product complex of the gas-phase protolysis ScCp3 + HI → ScCp2I + CpH, total electron spin 0 by ωB97X-D3(BJ) => H–C separation for the bond created by the reaction 1.10 Å, MBO(H–C) for the bond formed during the reaction 0.90
amorphous HfO2 with 6.7 OH per 100 Å² of surface, reaction O-H* + Hf(NEtMe)4 → O-Hf(NEtMe)3* + HNEtMe (Hf(NEtMe)4 = tetrakis(ethylmethylamido)hafnium) at a full inhibitor layer of bis(dimethylamino)dimethylsilane (bound by SiMe2(NMe2)2 + H* → SiC4H12N* + C2H7N; 1.7 per nm²), surface cell area 1.19 nm² by rev-vdW-DF2//r2SCAN+rVV10 (remark: not checked against measurements; a surface atom is drawn up, over an unknown barrier; one patch of a glass that a learned potential made) => ΔE_rxn (separated reactants → adsorbed products) 0.01 eV, overall energy change of reaction from isolated reactants to isolated products 0.27 eV
amorphous MoO3 with 4.1 OH per nm² (a model of molybdenum's native oxide), reaction C6H6N* + H2O → aniline + OH* at a full inhibitor layer of aniline (bound by aniline + OH* → C6H6N* + H2O; 2.7 per nm²), 1.46 nm² cell, gas at 10 Pa by transition-state theory on HSE06-D3(BJ)//r2SCAN+rVV10 (remark: r2SCAN+rVV10 missed its lab check on layers' densities and losses; from a constrained structure, not a true saddle; one patch of a glass that a learned potential made; with estimated vibrations) => Arrhenius activation energy at 250 °C, relative to the adsorbed state 0.58 eV, log10 of the rate constant from the adsorbed state in s⁻¹ at 250 °C 9.5, log10 of the reaction probability at 250 °C -7.5
thermal ALD of IrAl on Al/Ir-terminated IrAl(110) from Ir(C2H4)2Cp, then AlH3(N(CH3)3), doses: 10 Pa for 2 s then 100 Pa for 10 s, with 5 s purges by a mean-field microkinetic model on optB88-vdW//rev-vdW-DF2 (worse than guessing on published processes) (remark: this model missed its lab check; the model has no sink for the precursor's carbon, so any that stays limits growth; the cycles deposit an excess of the co-reactant's metal, off the film's composition, with solid C favoured; the co-reactant alone keeps depositing its own metal) => net number of Al atoms deposited per unit area per cycle at 300 °C 460000 atoms/nm², net number of Ir atoms deposited per unit area per cycle at 300 °C 0.17 atoms/nm², net number of Al atoms deposited per unit area per cycle at 400 °C 1.1e+07 atoms/nm², net number of Ir atoms deposited per unit area per cycle at 400 °C 1.8 atoms/nm²
(0001) face of bare ruthenium, ordered monolayer of the thiol C12H10S (R-SH → RS* + ½ H2, R = biphenyl-4-yl), 3.17 molecules/nm², 1 per cell by BEEF-vdW on rev-vdW-DF2 geometries (remark: not checked against measurements) => ΔE_rxn per molecule (vs uncoated surface + gas, negative if favourable) -2.15 eV, work function of the bare surface 5.23 eV
Si(100)-(2×1), with one OH and one H on each dimer, and every OH on the same side of the row, after replacing 3.4 OH per nm² by F, 1.18 nm² cell by rev-vdW-DF2//r2SCAN+rVV10 (remark: r2SCAN+rVV10 missed its lab check on level shifts) => vacuum-level shift ΔE_vac from the unmodified surface, with the slab-interior potential as reference 1.01 eV
anti-aligned SnS2 bilayer in the AbC AcB registry, compressed along the stacking direction at 2 GPa, stacking written bottom first, anions in caps by rev-vdW-DF2 (remark: not checked against measurements) => Δφ (electrostatic potential in vacuum, above minus below) 41.0 mV, interlayer shear frequency ωS in the rigid-layer model 28.8 cm-1, out-of-plane rigid-layer mode frequency 46.4 cm-1, electrostatic potential offset Δφ of the upper layer relative to the lower (averaged over atomic positions) 41.0 mV
hexagonal GaAuZr (P-6m2) by r2SCAN + Boltzmann transport with electron-phonon scattering (remark: this method missed its lab check on Hall coefficients for a constant mean free path) => weak-field ordinary Hall coefficient at 295 K with the magnetic field along the a axis 39.5 ×10⁻¹⁰ m³/C, ordinary weak-field Hall coefficient at 295 K with the field along the c axis (negative for electron-like carriers) 60.6 ×10⁻¹⁰ m³/C, direction-averaged ordinary low-field Hall coefficient RH at 295 K (negative for electrons) 46.5 ×10⁻¹⁰ m³/C, lattice-scattering-limited Hall mobility at 295 K based on averages over directions 86 cm²/Vs
a-InGaZnO4 (cooling rate 3 K/ps), O atom (bonded to 2 In and 2 Zn at 1.96 to 2.33 Å), quenched, defect-free, sample ID 3 by LAK on r2SCAN geometries (remark: such values missed their lab check; a learned potential made the glass; the sign means little, as η is near 1) => ¹⁷O quadrupolar coupling constant C_Q -2.07 MHz
Ga dangling bond back-bonded to three N atoms near the interface of Si3N4 on the polar faces of GaN, 0.6 Å into the GaN from interface 1, the Ga face, (0001), of GaN against Si3N4, total charge 0, reaction: Ga-H → bare Ga + H on a nearby anion by HISS + transition-state theory with a kT/h prefactor (remark: one path at one site in one model; a route with other bond changes is lower; not checked against measurements) => log10 of the zero-point-energy-corrected forward reaction frequency in Hz (s⁻¹) at 125 °C -23.6, log10 of the zero-point-energy-corrected forward reaction frequency in Hz (s⁻¹) at 400 °C -8.5, log10(k_rev/s⁻¹) with zero-point energy correction at 125 °C -3.1, log10(k_rev/s⁻¹) with zero-point energy correction at 400 °C 3.7
one Fe atom on a free-standing 1H-WSe2 sheet missing one complete WSe_6 trigonal prism by HSE06+rVV10 on r2SCAN+rVV10 geometries (remark: the same calculation in r2SCAN+rVV10 missed its lab check; the empty opening is metastable) => adsorption energy at the most stable site, relative to the isolated atom (positive = bound) 4.94 eV, most favourable site energy, adatom on the perfect sheet taken as zero -4.59 eV
dissociation of adsorbed NbF2 into NbF* and F* on Si-terminated NbSi2(10-12) by harmonic transition-state theory on rev-vdW-DF2 (remark: this method missed its lab check on barriers; the surface itself rearranges; the saddle has no imaginary mode on a rigid slab) => base-10 logarithm of the forward reaction rate constant in s⁻¹ at 200 °C 7.7, base-10 logarithm of the forward reaction rate constant in s⁻¹ at 300 °C 8.6, base-10 logarithm of the forward reaction rate constant in s⁻¹ at 400 °C 9.2
F_O in amorphous In-Ga-Zn-O (In:Ga:Zn = 1:2:1), Ga–O bond distances of 1.88, 1.93 and 1.98 Å at this oxygen site before the defect is introduced by HSE06 (remark: a learned potential made the glass; not checked against measurements; one site in one model; includes a lasting rearrangement of the glass) => transition level (+/-) below Ec -1.02 eV
a-ZrO2-coated a-Al2O3, O atom (bonded to 3 Al at 1.78 to 1.97 Å; 2.4 Å from the defect's centre; 1.6 Å into the amorphous Al2O3 from the interface) at an O vacancy (charge 0; 0.3 Å into the amorphous Al2O3 from the interface) in a stack by HSE06 (remark: one small model of the interface) => net charge on O from ground-state IAO population analysis -0.90 e
3C-SiC (F-43m) with N on 0.926% of the Si sites (4.5×10²⁰ cm⁻³), periodic array of neutral dopants, at the undoped r2SCAN lattice, site symmetry 3m, no spin-orbit coupling by TASK on r2SCAN geometries (remark: not checked against measurements; other states lie between the host-like edges) => calculated Eg(doped) − Eg(undoped), taken between host-like band edges 0.029 eV
amorphous In-Ga-Zn oxide (In:Ga:Zn = 2:2:1), Ga atom (neighbours O at 1.89, 1.95, 2.04 and 2.04 Å; H at 1.58 Å; nearest metal Ga at 2.89 Å; 1.58 Å from the defect) at interstitial H (charge -1; as H on metal; nearest metals Ga at 1.6 Å, In at 2.7 Å, Zn at 2.8 Å, In at 3.1 Å and Ga at 3.5 Å) by HSE06 ΔSCF on r2SCAN geometries (remark: not checked against measurements; a learned potential made the glass; usually not the lowest form at this charge; includes a lasting rearrangement of the glass; without the cell's charged background, about 0.2 eV higher per unit of positive charge) => Ga 2p core-level binding energy shift relative to the Ga average in the defect-free film -0.18 eV
zirconium–tin neutral-atom pair in isolation, lowest state found, repulsive part of V(R), classical collision of moving Sn with stationary Zr, lab-frame projectile energy by scalar-relativistic r2SCAN (remark: not checked against measurements) => −(1/N)(dE/dx)_n at E = 230 eV 607 eV Å², −(1/N)(dE/dx)_n at E = 690 eV 1130 eV Å², −(1/N)(dE/dx)_n at E = 2301 eV 2100 eV Å², −(1/N)(dE/dx)_n at E = 6904 eV 3370 eV Å²
bare W(110), trimethylaluminium adsorbed on a full inhibitor layer of butanethiol (bound by BuSH → C4H9* + S* + ½ H2; 2.7 per nm²), 1.48 nm² cell by r2SCAN+rVV10 (remark: not checked against measurements) => adsorption energy for molecular (undissociated) adsorption, negative if favorable -0.97 eV
gas-phase EI fragmentation pathway SbOBr + e⁻ → SbBr + O⁺ + 2e⁻ by PBE0-D3(BJ)//ωB97X-D3(BJ) (remark: not checked against measurements) => thermochemical onset at 0 K 18.05 eV
single Ru atom on free-standing graphene with a C monovacancy, at the saddle point for penetration through the sheet by r2SCAN+rVV10 => distance from the sheet's mid-plane 0.26 Å, q_Bader(Ru) 0.66 e, minimum Ru–C separation 1.77 Å, sheet deformation energy 2.53 eV
gaseous Ta(OH)4, name: tetrahydroxotantalum by ωB97X-D3(BJ) => energy of zero-point vibrations 1.401 eV
H2O2 on TiN(111) with θ(O) = 1 ML in the next N lattice positions and θ(H) = 1/3 ML on top of the O, adsorbed as the whole molecule, 1.08 per square nanometre by rev-vdW-DF2 (remark: not checked against measurements; an idealized termination; at best metastable, as a reacted form is lower in r2SCAN+rVV10) => adsorption energy (negative if bound) -0.77 eV
Li (single atom) / free-standing pristine 1L 1H-MoTe2, at the relaxed adatom position by r2SCAN+rVV10 (remark: the spin state depends on the k-mesh) => Hirshfeld atomic spin moment, Li 0.00 μ_B, N↑ − N↓ 1 μ_B
Cl in place of one Si atom 4.5 Å below the Si-terminated hexagonal MoSi2(10-11) surface by RPBE on rescaled rev-vdW-DF2 geometries (remark: the same calculation in rev-vdW-DF2 missed its lab check on pure metals) => reaction energy for substituting Cl for Si, consuming HCl(g) and yielding ½ H2(g) and Si(s) 4.80 eV